DFT results

| formula | symmetry | method | ΔH_mix relative to CsAuBr3 (I4/mmm) and CsAuI3 (I4/mmm) [meV atom⁻¹] |
|---|---|---|---|
| CsAuIBr2 | Fmmm | PBE | -2.031 |